Task: estimate the DFT (PBEsol) result for NbFeO4 [Cmmm, No. 65] (+2% biaxial strain parallel to (001), zero out-of-plane strain) (remark: not the ground state; doubtful).
Answer: electronic DOS in a window of about ±0.2 eV centered on the Fermi energy 0.146 states/eV per atom and spin polarization P close to the Fermi level -31.85 %

Q: What does AM05 give for Ru5Ta4Ti [P4/mmm, No. 123]?
A: The electronic DOS in a window of about ±0.2 eV centered on the Fermi energy is 0.897 states/eV per atom.

Q: What does DFT (PBEsol) give for WTiN2 [P3m1, No. 156]?
A: The electronic DOS in a window of about ±0.2 eV centered on the Fermi energy is 0.235 states/eV per atom and the average electron speed at the Fermi level is 2.448 10⁵ m/s.

Q: What does DFT (r2SCAN) give for SiC [P63/mmc, No. 194]?
A: The electronic DOS in a window of about ±0.2 eV centered on the Fermi energy is 0.091 states/eV per atom.

Q: What does PW91 give for ordered Hf0.5Zr0.5N [R-3m, No. 166] ((0001) biaxial strain, ε = -2.25%)?
A: The electronic DOS in a window of about ±0.2 eV centered on the Fermi energy is 0.298 states/eV per atom, the average electron speed at the Fermi level is 8.213 10⁵ m/s, the energy relative to the unstrained structure is 18.38 meV/atom and the average in-plane stress (tensile positive) is -11.12 GPa.

Q: What does DFT (PBEsol) give for Co3RuSi4 [R3, No. 146] ((0001) biaxial strain, ε = -1%)?
A: The electronic DOS in a window of about ±0.2 eV centered on the Fermi energy is 0.577 states/eV per atom, the spin polarization P close to the Fermi level is -34.41 %, the max. atomic spin moment m_s is 0.254 μ_B, the energy relative to the unstrained structure is 2.794 meV/atom and the average in-plane stress (tensile positive) is -4.154 GPa.

Q: What does DFT (PBE) give for NiRuSi2 [P4/mmm, No. 123] (at 3 GPa)?
A: The electronic DOS in a window of about ±0.2 eV centered on the Fermi energy is 0.356 states/eV per atom and the average electron speed at the Fermi level is 4.669 10⁵ m/s.

Task: estimate the WC+SOC result for hexagonal close-packed Tc (+2.4% uniaxial strain parallel to [1-100]).
Answer: electronic DOS in a window of about ±0.2 eV centered on the Fermi energy 1.017 states/eV per atom and average electron speed at the Fermi level 4.895 10⁵ m/s

Q: What does WC give for RhNaO2 [R-3m, No. 166] (remark: doubtful)?
A: The electronic DOS in a window of about ±0.2 eV centered on the Fermi energy is 0.175 states/eV per atom.

Task: estimate the DFT (r2SCAN) result for a two-dimensional structure of CrTe2 (uniaxial Δa/a_0 = +1.6% at fixed transverse dimensions, with a the shortest lattice vector).
Answer: electronic DOS in a window of about ±0.2 eV centered on the Fermi energy 0.408 states/eV per atom, spin polarization P close to the Fermi level 51.34 % and max. atomic spin moment m_s 2.997 μ_B

Q: What does DFT (PBEsol) give for hcp Cu ((0001) biaxial strain, ε = -1%)?
A: The electronic DOS in a window of about ±0.2 eV centered on the Fermi energy is 0.322 states/eV per atom, the average electron speed at the Fermi level is 10.12 10⁵ m/s, the energy relative to the unstrained structure is 2.659 meV/atom and the average in-plane stress (tensile positive) is -3.634 GPa.

Q: What does DFT (PBE) give for VTaTi2Si4 [Pmm2, No. 25] ((001) biaxial strain, ε = +1.5%)?
A: The electronic DOS in a window of about ±0.2 eV centered on the Fermi energy is 0.497 states/eV per atom.

Task: estimate the rev-vdW-DF2 result for PtSnVSe6 [P3m1, No. 156] ((0001) biaxial strain, ε = -1%).
Answer: electronic DOS in a window of about ±0.2 eV centered on the Fermi energy 0.354 states/eV per atom, spin polarization P close to the Fermi level 69.97 %, max. atomic spin moment m_s 1.398 μ_B, energy relative to the unstrained structure 1.764 meV/atom and average in-plane stress (tensile positive) -1.279 GPa

Q: What does DFT (r2SCAN) give for HfNiGe2Si2 [F222] (on the lattice of TiNiGe2Si2)?
A: The electronic DOS in a window of about ±0.2 eV centered on the Fermi energy is 0.501 states/eV per atom.

Task: estimate the DFT (PBE) result for C15 Ir2Y ((001) biaxial strain, ε = -1%).
Answer: electronic DOS in a window of about ±0.2 eV centered on the Fermi energy 0.601 states/eV per atom

Q: What does DFT (PBE) give for Ti3NbC4 [R-3m, No. 166] (+2% biaxial strain parallel to (0001), zero out-of-plane strain)?
A: The electronic DOS in a window of about ±0.2 eV centered on the Fermi energy is 0.248 states/eV per atom.

Task: estimate the BLYP result for La2Sb [I4/mmm, No. 139] ((001) biaxial strain, ε = -1%).
Answer: electronic DOS in a window of about ±0.2 eV centered on the Fermi energy 1.399 states/eV per atom

Task: estimate the DFT (PBEsol) result for AuAgSn3 [C2] (+2.4% shear strain between [001] and [010]).
Answer: electronic DOS in a window of about ±0.2 eV centered on the Fermi energy 0.374 states/eV per atom, energy relative to the unstrained structure 0.683 meV/atom and τ 0.401 GPa

Q: What does r2SCAN+rVV10 give for Hg2CuTi-type CoMn2Ge?
A: The electronic DOS in a window of about ±0.2 eV centered on the Fermi energy is 0.940 states/eV per atom, the average electron speed at the Fermi level is 2.842 10⁵ m/s, the spin polarization P close to the Fermi level is -55.88 % and the max. atomic spin moment m_s is 3.350 μ_B.

Q: What does DFT-LDA give for IrCo3 [Pmm2, No. 25]?
A: The electronic DOS in a window of about ±0.2 eV centered on the Fermi energy is 1.239 states/eV per atom, the spin polarization P close to the Fermi level is -6.77 % and the max. atomic spin moment m_s is 1.723 μ_B.

Task: estimate the RPBE result for TaN [P63/mmc] (-1.5% biaxial strain in the (11-20) plane, other dimensions held).
Answer: electronic DOS in a window of about ±0.2 eV centered on the Fermi energy 0.161 states/eV per atom and average electron speed at the Fermi level 4.344 10⁵ m/s

Task: estimate the RPBE result for ordered Hf0.6Ti0.4N [R-3m, No. 166] (-2.4% biaxial strain parallel to (0001), zero out-of-plane strain).
Answer: electronic DOS in a window of about ±0.2 eV centered on the Fermi energy 0.373 states/eV per atom

Task: estimate the DFT (PBEsol) result for MnCu3N [P4/mmm] (remark: not the ground state).
Answer: electronic DOS in a window of about ±0.2 eV centered on the Fermi energy 0.449 states/eV per atom, spin polarization P close to the Fermi level -50.66 % and max. atomic spin moment m_s 2.947 μ_B

Q: What does DFT (PBE) give for A15 V3Ga [Pm-3n] (+2% biaxial strain in the (001) plane)?
A: The electronic DOS in a window of about ±0.2 eV centered on the Fermi energy is 1.706 states/eV per atom, the max. atomic spin moment m_s is 0.000 μ_B, the energy relative to the unstrained structure is 5.184 meV/atom and the average in-plane stress (tensile positive) is 3.569 GPa.